{"formula": "Be3ZnSe4", "sg": "I-42m", "case": "carriers: holes", "xc": "a thermal average over PBEsol's bands (fitted to HSE06's, with spin-orbit coupling)", "valence-band conductivity effective mass based on HSE06 bands [mₑ]": 0.637}